compound & space group & case & theory & total magnetic moment change ΔM upon vacancy formation [Bohr magnetons] \\
\hline
UPt2Ga & Pnma & neutral U vacancy & r2SCAN meta-GGA & -2.91 \\
LaFe2AsN & Cmcm & neutral N vacancy & r2SCAN meta-GGA & 0.00 \\
PdCu & I41/amd & neutral Pd vacancy & r2SCAN meta-GGA & 0.00 \\
geikielite (MgTiO3) & R-3 & neutral Ti vacancy & r2SCAN meta-GGA & 0.00 \\
A-site-ordered perovskite CaCu$_{3}$Mn$_{4}$O$_{12}$ & - & neutral O-site vacancy ($\mathrm{V_{O}}$) & r2SCAN meta-GGA & 2 \\
Ag$_{2}$MgSiSe$_{4}$ & I$\bar{4}$2m & neutral Ag-site vacancy ($\mathrm{V_{Ag}}$) & r²SCAN+rVV10 & 0.00 \\
Cu$_{4}$Ag & P4/nmm & neutral Cu-site vacancy ($\mathrm{V_{Cu}}$) & r2SCAN meta-GGA & 0.00 \\
GdPd$_{2}$O$_{4}$ & I4$_{1}$/a & neutral O-site vacancy ($\mathrm{V_{O}}$) & r2SCAN meta-GGA & 0.40 \\